First-principles data

| formula | space group | system | method | remark | formation energy [eV/atom] |
|---|---|---|---|---|---|
| In3AlAs4 | R-3m | - | LDA | doubtful: it includes the strain energy of another functional's geometry | -0.1 |
| CeIrGa3 | I4mm | - | SevenNet-0 (machine-learned potential) | doubtful: it relaxed to a cell whose proportions differ from the given one's by over 8% | -0.7 |
| CdSn4Te5 | I4/mmm | - | r2SCAN | - | -0.3 |
| NiTaF6 | Fm-3m | - | r2SCAN | - | -2.8 |
| ZrV2SiC4 | P3m1 | - | MS-PBEl | - | 0.0 |
| Ta3SnGe5 | C2 | - | r2SCAN+D3(BJ)-ATM | doubtful: it includes the strain energy of another functional's geometry | -0.1 |
| Mg2Sc2Pd3Pt9 | Cm | Cm order with 42% unlike pairs | r2SCAN | - | -0.8 |
| TaWS5 | C2/c | - | PBEsol | - | -0.4 |